Bi2Mg2Ca in No. 164, (11-20)-oriented surface, 4.8 Å film
functional: LDA
remark: doubtful: it includes the strain energy of another functional's geometry
surface energy: 0.59 J/m2

hexagonal Na3Bi in P63/mmc, (0001) surface, 19.3 Å film
functional: SevenNet-l3i5 (machine-learned potential)
surface energy: 0.20 J/m2

WMo2 in Fmmm, (001) surface, 6.7 Å film
functional: LDA (VWN)
remark: doubtful: it includes the strain energy of another functional's geometry
surface energy: 3.35 J/m2

rhodium germanide in No. 62, (100)-oriented surface, 11.3 Å film
functional: AM05
remark: doubtful: it includes the strain energy of another functional's geometry
surface energy: 2.27 J/m2

MoZrN2 in No. 187, (11-20)-oriented surface, 8.8 Å film
functional: LDA
remark: doubtful: it includes the strain energy of another functional's geometry
surface energy: 2.48 J/m2

ordered Ta0.5Nb0.5As in No. 44, (010)-oriented surface, 3.4 Å film
functional: LAK
remark: doubtful: it includes the strain energy of another functional's geometry
surface energy: 1.55 J/m2

BiCdS2Br in No. 12, (100)-oriented surface, 13.2 Å film
functional: LDA
remark: doubtful: it includes the strain energy of another functional's geometry
surface energy: 0.49 J/m2

rock-salt HfN in Fm-3m, (001) surface, 9.0 Å film
functional: PBEsol
surface energy: 1.79 J/m2